{"compound": "Cu5La4BaO12", "space_group": "P4/m", "method": "DFT (r2SCAN)", "calculated bandgap [eV]": 0.6}
{"compound": "VP2O7", "space_group": "P-1", "method": "hybrid DFT (HSE06)", "calculated bandgap [eV]": 2.7}
{"compound": "AuAgF3", "space_group": "P21/c", "method": "hybrid DFT (HSE06)", "calculated bandgap [eV]": 2.1}
{"compound": "Ca5P3", "space_group": "P63/mcm", "method": "DFT (r2SCAN)", "calculated bandgap [eV]": 0.0}
{"compound": "Mg2Sr Laves phase", "method": "DFT (r2SCAN)", "calculated bandgap [eV]": 0.0}
{"compound": "NaAsSe3", "space_group": "P21", "method": "hybrid DFT (HSE06)", "calculated bandgap [eV]": 1.4}
{"compound": "MnGeF6", "space_group": "R-3", "method": "hybrid DFT (HSE06)", "calculated bandgap [eV]": 5.2}
{"compound": "Al6Cd4O12Se", "space_group": "I-43m", "method": "hybrid DFT (HSE06)", "calculated bandgap [eV]": 4.1}